Nb$_3$Ga in P4/mmm, No. 123 was studied in r2SCAN, where its density equals 8.23 g cm⁻³, its E$_{coh}$ per atom equals 5.69 eV atom⁻¹ and its N(E$_F$) equals 0.788 per eV per atom. Bi(TeO$_3$)I in Pnma, No. 62 was studied in r²SCAN+D4, where its E$_f$ equals -1.06 eV atom⁻¹. Within r2SCAN, Na$_2$SrLa$_2$CdTe$_2$O$_{12}$ in P1, No. 1 is found to have a bulk elastic modulus of 94 GPa. Within r2SCAN, the (111) surface of YNbN2 in Pnma is found to have an adsorption energy of intact CH$_4$ (r²SCAN) of -0.20 eV. TiRh$_3$Ga$_2$ in Cmme, No. 67 was studied in r2SCAN, where its E$_f$ equals -0.87 eV atom⁻¹. ilmenite-type LiAsO3 in R-3 was studied in HISS, where its calculated electronic band gap at the HISS level equals 7.00 eV and its calculated HISS minimum direct gap minus fundamental gap equals 0.20 eV. Within r2SCAN, the (0 0 1) surface of Sc$_4$AlN$_3$ in Cmcm, No. 63 is found to have an E$_{surf}$ of 1.32 J/m². The point defect H$_{i}$ in ordered BeTe$_{0.25}$Se$_{0.75}$ in P3m1, No. 156 was studied in r²SCAN+rVV10, against HSE06's band edges, where its donor ionization energy equals 2.49 eV, its acceptor transition level relative to the valence band maximum equals 0.38 eV, its min(E$_T$ − E$_V$, E$_C$ − E$_T$) for the deepest defect level equals 0.38 eV and its E$_f$(H_i⁺, E$_F$ = E$_{VBM}$) equals 1.93 eV.